Computed values

monoclinic HfO2(-111) hydroxylated to 2.3 bridged and 2.3 terminal OH groups/nm², surface O atom (bonded to 3 Hf, and to W of the adsorbate; 1.2 Å below the adsorbate-free surface's top heavy atom) beside reacted W(NtBu)2(NMe2)2 (turned into C12H31N4OW (with OH from the slab, on Hf and O)), coverage 0.57 per nm² by HSE06 ΔSCF on r²SCAN+rVV10 geometries (remark: its lab check passed, but had no case like this; other products may be lower) => core-level O 1s binding energy (from the vacuum level of the adsorbate-free surface, calibrated to one measured line) 535.20 eV, core-level O 1s binding-energy shift (relative to the substrate's own line) 0.00 eV
a-SiO2 (4.1 OH/nm²), surface O atom (bonded to Si, and to Al of the adsorbate; 0.1 Å above the adsorbate-free surface's top heavy atom) beside the adsorbed product of the step O-H* + AlMe2(OiPr) → O-AlMe(OiPr)* + CH4, coverage 0.69 per nm² by HSE06 ΔSCF on r²SCAN+rVV10 geometries (remark: its lab check passed, but had no case like this; one small patch, and a learned potential made the glass; the surface is metastable, as it has a lower form; the product may have lower forms) => core-level O 1s binding energy (from the vacuum level of the adsorbate-free surface, calibrated to one measured line) 537.05 eV, core-level O 1s binding-energy shift (relative to the substrate's own line) -1.12 eV